Calculated properties

- (001)-oriented La₂Mg surface (Cmcm), film 8.6 angstroms in thickness: vdW-DF (remark: doubtful: the cells may differ in a second way, such as a distortion that only some of them made, so their differences needn't come from the stated change) electron work function 2.32 eV
- NaN3 (R-3m), (11-20) surface, 10.9 Å film: HSE03 computed electronic band gap 4.96 eV
- As₂BaNbNi (I-4m2), V(As) (q = 0), 25-atom simulation cell, with respect to the elemental phases: r2SCAN formation energy E_f 3.22 eV
- (010)-oriented MoNb₂W₂ surface (Fmm2), film 6.8 angstroms in thickness: HISS (remark: doubtful: it includes the strain energy of another functional's geometry) surface energy γ 3.40 J/m2
- Y2IrNiAl (Imm2), (100) surface, 4.1 Å film: vdW-DF2 (remark: doubtful: it includes the strain energy of another functional's geometry) surface energy γ 1.05 J/m2
- Al2MoO6 (P42/mnm), (001) surface, 12.9 Å film: PET-MAD-S 1.6 (machine-learned potential) surface energy γ 1.58 J/m2
- ordered Cd₀.₇₅Zn₀.₂₅Te (Cm): PBEsol volume 32.6 Å³ per atom
- (100)-oriented Co₂GaY₂ surface (Cmmm), film 3.7 angstroms in thickness: r2SCAN net spin moment 0.40 μ_B/atom
- (110)-oriented CuO₄Y₂ surface (Cmce), film 4.9 angstroms in thickness: PBEsol DOS near EF (about ±0.2 eV) 0.596 states/eV per atom
- GaIn₂N₆Sc₃ (P-3m1), C(N) (next to 3 Ga and 3 In), substitution level 1/18: r²SCAN+D3(BJ) net spin magnetic moment per cell 1 μ_B, largest atomic spin magnetic moment 0.350 μ_B
- Nb₅Si₆Ti₅ (Amm2), Ta(Nb) (next to 6 Nb, 5 Si and 4 Ti), substitution level 1/10: HISS DOS near EF (about ±0.4 eV) 0.496 states/eV per atom
- MgPd₄ScSn₂ (R-3m), V(Sn) (q = 0), 32-atom simulation cell, with respect to the elemental phases: r²SCAN+SOC (remark: doubtful: it includes the strain energy of another functional's geometry) formation energy E_f 2.31 eV
- Ag₃F₁₂Sb (P-1), V(Ag) (q = 0) (2-fold site), 32-site supercell: r²SCAN+D3(BJ) net spin magnetic moment per cell 1 μ_B, largest atomic spin magnetic moment 0.573 μ_B
- (100)-oriented Ir₂LaSbSn surface (P4/nmm), film 8.8 angstroms in thickness: HSE06 electron work function 4.02 eV
- LaYAu2Ge2 (Imm2): r²SCAN+SOC (remark: doubtful: it includes the strain energy of another functional's geometry) formation energy referenced to the P63/mmc phases of LaAuGe and YAuGe 15.41 meV per atom
- (110)-oriented CuRu₂Ti₃ surface (P4/mmm), film 8.6 angstroms in thickness: HSEsol electron work function 4.59 eV
- (11-20)-oriented rhombohedral barium cerium oxide surface (R-3c), film 9.4 angstroms in thickness: MACE-MPA-0 (machine-learned potential) surface energy γ 0.71 J/m2
- (11-20)-oriented Br₆CdCsSc surface (P312), film 7.0 angstroms in thickness: HSE06 computed Eg^dir 4.576 eV
- BiCr₄Se₈ (R-3m), V(Se) (q = 0) (site 1 of 2), 26-site supercell: r²SCAN+rVV10 DOS near EF (about ±0.4 eV) 0.257 states/eV per atom, electron spin polarization in an energy window around EF 88.15 %, net spin magnetic moment per cell 24.05 μ_B, largest atomic spin magnetic moment 3.216 μ_B
- Fr₃Lu₂S₆Y (C2/m): HISS volume 28.8 Å³ per atom
- Au₉Mg₂Mn (P4/mmm), Mg(Au) (q = 0) (site 1 of 4), 24-site supercell: r²SCAN+rVV10 electron spin polarization in an energy window around EF -18.76 %, net spin magnetic moment per cell 9.066 μ_B, largest atomic spin magnetic moment 4.407 μ_B
- ordered PbSe₀.₂₅Te₀.₇₅ (Pm), Se(Te) (q = 0) (site 2 of 3), 32-site supercell: GW (G0W0@r²SCAN) computed maximum gap around the Fermi energy 0.693 eV, computed electronic gap between occupied and empty levels 0.693 eV
- CuGa₂PtY (P4/nmm), Pd(Pt), substitution level 1/6: PBEsol (remark: doubtful: it relaxed to a cell whose proportions differ from the given one's by over 8%) DOS near EF (about ±0.4 eV) 0.494 states/eV per atom
- Al₂NbRu₃ (P4/mmm), V(Nb) (q = 0), 24-site supercell: vdW-DF2 (remark: doubtful) DOS near EF (about ±0.4 eV) 0.723 states/eV per atom
- manganese(II) orthogermanate, (010) thin film, ~14 Å thick: PBEsol+DMFT (remark: not the ground state) largest lasting magnetic moment of any d shell in the paramagnetic regime 4.837 μ_B, largest instantaneous d-shell moment m_inst 4.853 μ_B
- AlBrCl₅Ti (P1): MACE-MPA-0 (machine-learned potential) Debye temperature derived from elastic moduli 325.1 K
- Cs4RuO4 (C2/m): HSE06 computed electronic band gap 1.91 eV
- Al₂C₃Hf₂Ti₃ (R3m), V(Hf) (q = 0) (6-fold site), 40-site supercell: PBEsol DOS near EF (about ±0.4 eV) 0.427 states/eV per atom
- CaY₂Zn₂ (P4/mbm): PBEsol bulk modulus B0 48 GPa
- Mg4FeRh5 (P4/mmm), Pt substituting for Rh (site 2 of 3), 20% Pt: LDA DOS near EF (about ±0.4 eV) 0.733 states/eV per atom, electron spin polarization in an energy window around EF -18.92 %, net spin magnetic moment per cell 4.038 μ_B, largest atomic spin magnetic moment 3.041 μ_B
- AlCrF₆ (R-3), Hg(Al), substitution level 1/4: PBEsol+DMFT largest lasting magnetic moment of any d shell in the paramagnetic regime 2.942 μ_B, largest instantaneous d-shell moment m_inst 3.027 μ_B
- Ga₂La₃Ni₄ (C2/m), Cd(Ga), substitution level 1/6: PBEsol DOS near EF (about ±0.4 eV) 0.781 states/eV per atom